At the GGA-PBEsol level, a neutral tantalum-site vacancy (V_Ta) in TaNbN2 in Imm2 (36-atom simulation cell) shows a mean outward NN displacement Δr around the defect of 0.109 Å and a largest atomic shift in the host crystal of 0.112 Å.